Computed values

1. alpha-quartz SiO2 (P3221), S on O's site next to interstitial O, charge +1, spin 1/2, about C1 symmetry, nucleus: Si with 4 O at 1.58 to 1.69 Å, 2.82 Å from the atom with the most spin: HSE (remark: the isotropic part lacks core polarization) principal ²⁹Si hyperfine value (smallest in size) 2.05 MHz, principal ²⁹Si hyperfine value (middle in size) 4.87 MHz, principal ²⁹Si hyperfine value (largest in size) 5.02 MHz
2. diamond cubic Si (Fd-3m), zinc-platinum pair (Zn_Si–Pt_Si), charge -1, spin 1/2, about Cs symmetry, nucleus: Si with 1 Pt at 2.34 Å and 3 Si at 2.35 to 2.36 Å, 2.34 Å from the atom with the most spin: HSE (remark: sensitive to the k-mesh; rough, as it's sensitive to the k-mesh; the isotropic part lacks core polarization) principal ²⁹Si hyperfine value (smallest in size) -78.7 MHz, principal ²⁹Si hyperfine value (middle in size) -79.9 MHz, principal ²⁹Si hyperfine value (largest in size) -145 MHz
3. 4H-SiC (P63mc), F on C's site next to Mg on Si's site, 4H polytype, charge 0, spin 1/2, on the hexagonal site of C and the quasi-cubic site of Si, about C1 symmetry, nucleus: Si with 4 C at 1.87 to 1.90 Å, 3.11 Å from the atom with the most spin: HSE (remark: this charge is never the stable one; the isotropic part lacks core polarization) principal ²⁹Si hyperfine value (smallest in size) -17.0 MHz, principal ²⁹Si hyperfine value (middle in size) -17.6 MHz, principal ²⁹Si hyperfine value (largest in size) -20.4 MHz
4. zinc-blende Si0.5Ge0.5, tungsten interstitial defect (W_i), an ordered alloy, charge +1, spin 1/2, about C3v symmetry, nucleus: Si with 4 Ge at 2.40 to 2.43 Å and 1 W at 2.52 Å, 2.52 Å from the atom with the most spin: HSE (remark: sensitive to the k-mesh; rough, as it's sensitive to the k-mesh; the isotropic part lacks core polarization) principal ²⁹Si hyperfine value (smallest in size) 50.5 MHz, principal ²⁹Si hyperfine value (middle in size) 50.5 MHz, principal ²⁹Si hyperfine value (largest in size) 50.5 MHz
5. beta-Si3N4 (P6_3/m), silicon-magnesium pair (Si_N–Mg_Si), charge 0, spin 1/2, on the N site with 3 Si at a mean 1.73 Å, about Cs symmetry, nucleus: Si with 3 N at 1.74 to 1.77 Å and 1 Mg at 2.45 Å, 3.11 Å from the atom with the most spin: HSE (remark: the isotropic part lacks core polarization) principal ²⁹Si hyperfine value (smallest in size) -509 MHz, principal ²⁹Si hyperfine value (middle in size) -514 MHz, principal ²⁹Si hyperfine value (largest in size) -616 MHz
6. bixbyite Y2O3, silicon-nitrogen pair (Si_Y–N_O), charge +3, spin 1/2, on the Y site with 6 O at a mean 2.28 Å, about C1 symmetry, nucleus: Si with 3 O at 1.64 to 1.66 Å and 1 N at 1.81 Å, part of the defect, 1.81 Å from the atom with the most spin: HSE (remark: the isotropic part lacks core polarization) principal ²⁹Si hyperfine value (smallest in size) 26.7 MHz, principal ²⁹Si hyperfine value (middle in size) 26.8 MHz, principal ²⁹Si hyperfine value (largest in size) 28.0 MHz
7. Si2N2O (Cmc2_1), nitrogen-nitrogen pair (N_O–N_O), charge -1, spin 1/2, about Cs symmetry, nucleus: Si with 1 O at 1.62 Å and 3 N at 1.72 to 1.73 Å, 3.14 Å from the atom with the most spin, mean of 2 alike: HSE (remark: this charge is never the stable one; the isotropic part lacks core polarization) principal ²⁹Si hyperfine value (smallest in size) 0.17 MHz, principal ²⁹Si hyperfine value (middle in size) 1.34 MHz, principal ²⁹Si hyperfine value (largest in size) 1.53 MHz
8. ZrSiO4 (I41/amd), vacancy of Zr, charge -1, spin 1/2, about C1 symmetry, nucleus: Si with 4 O at 1.63 Å, 3.47 Å from the atom with the most spin: HSE (remark: this charge is never the stable one; the state is in doubt; the isotropic part lacks core polarization) principal ²⁹Si hyperfine value (smallest in size) 0.30 MHz, principal ²⁹Si hyperfine value (middle in size) 1.39 MHz, principal ²⁹Si hyperfine value (largest in size) 1.45 MHz
9. wurtzite AlN, zirconium-silicon pair (Zr_Al–Si_Al), charge 0, spin 1, about C1 symmetry, nucleus: Si with 4 N at 1.71 to 1.79 Å, part of the defect, 3.2 Å from the atom with the most spin: HSE (remark: the isotropic part lacks core polarization) principal ²⁹Si hyperfine value (smallest in size) -21.1 MHz, principal ²⁹Si hyperfine value (middle in size) -22.9 MHz, principal ²⁹Si hyperfine value (largest in size) -24.3 MHz
10. monoclinic HfO2 (P21/c), Si on Hf's site next to W on Hf's site, charge -1, spin 1/2, about C1 symmetry, nucleus: Si with 3 O at 1.67 to 1.70 Å, part of the defect, 4.2 Å from the atom with the most spin: HSE (remark: may be spin-contaminated; the isotropic part lacks core polarization) principal ²⁹Si hyperfine value (smallest in size) 1689 MHz, principal ²⁹Si hyperfine value (middle in size) 1690 MHz, principal ²⁹Si hyperfine value (largest in size) 1867 MHz
11. zinc-blende GaP (F-43m), Si on Ga's site next to a vacancy of P, charge -1, spin 1/2, about C1 symmetry, nucleus: Si with 3 P at 2.32 to 2.36 Å, part of the defect, 3.49 Å from the atom with the most spin: HSE (remark: a lower, rearranged state exists; the isotropic part lacks core polarization) principal ²⁹Si hyperfine value (smallest in size) -93.3 MHz, principal ²⁹Si hyperfine value (middle in size) -99.9 MHz, principal ²⁹Si hyperfine value (largest in size) -110 MHz